Calculated properties

Task: estimate the r²SCAN+rVV10 result for Rb₂NaNbS₄ [P1̄, No. 2].
Answer: mean Bader atomic volume of rubidium 29.3 Å3, mean Bader atomic volume of sodium 9.6 Å3, mean Bader atomic volume of niobium 14.4 Å3 and mean Bader atomic volume of sulfur 38.1 Å3

Q: What does r²SCAN+rVV10 give for PmErIn₂Te₄ [P2/m, No. 10]?
A: The E_form is -1.13 eV per atom.